crystal	symmetry	case	method	on-site force constant (stiffest axis, with all other atoms held) [eV/Å²]	on-site force constant (middle axis, with all other atoms held) [eV/Å²]	on-site force constant (softest axis, with all other atoms held) [eV/Å²]
diamond cubic Si	Fd-3m, No. 227	pair made of a substitutional In dopant and O in an interstitial position (In_{Si}–O_{i}), charge 0, Cs symmetry, atom: the defect's O, with 2 Si as neighbours	r2SCAN	54.1	3.12	1.35
HfZrO4	Pc, No. 7	pair made of Si on the Hf site and a Zr vacancy (Si_{Hf}–V_{Zr}), polar orthorhombic phase, Hf and Zr in alternate (001) planes, charge -4, C1 symmetry, atom: the defect's Si, with 4 O and 1 Hf as neighbours	r2SCAN	57.0	42.0	28.6
4H-SiC	P63mc, No. 186	pair made of B on the C site and O on the C site (B_{C}–O_{C}), 4H polytype, charge -1, C1 symmetry, atom: the defect's O, with 2 Si as neighbours	r2SCAN	41.3	9.70	6.21
beta-Si3N4	P63/m	P on Si's site next to interstitial O, charge -1, Cs symmetry, atom: the defect's P, with 1 O and 3 N as neighbours	r2SCAN	62.8	47.1	40.5
sapphire (Al2O3)	-	pair made of C on the O site and La on the Al site (C_{O}–La_{Al}), charge 0, C1 symmetry, atom: the defect's C, with 1 O, 3 Al and 1 La as neighbours	r2SCAN	36.0	26.1	16.7
monoclinic HfO2	P21/c, No. 14	pair made of an O self-interstitial and an O self-interstitial (O_{i}–O_{i}), charge +1, at a 3-fold site of O, C1 symmetry, atom: the defect's O with the longer distance to its nearest O, with 1 O and 3 Hf as neighbours	r2SCAN	27.8	12.3	4.85